Simulation summary

Task: estimate the r2SCAN+D3 result for As₂₇Ge₁₈Te₅₅ glass (remark: a learned potential made the glass).
Answer: calculated band gap excluding tail states 1.00 eV

Q: What does HSE give for Ge₂₉Sb₁₇Si₁₃Se₄₁ glass (remark: a learned potential made the glass)?
A: The calculated band gap excluding tail states is 1.72 eV.

Q: What does HSE give for As₂₀Se₄₈S₃₂ glass (remark: a learned potential made the glass)?
A: The calculated band gap excluding tail states is 2.39 eV.

Task: estimate the HSE result for amorphous As27Ge18Ga14Te33.6Se7.4 (remark: a learned potential made the glass).
Answer: calculated band gap excluding tail states 1.51 eV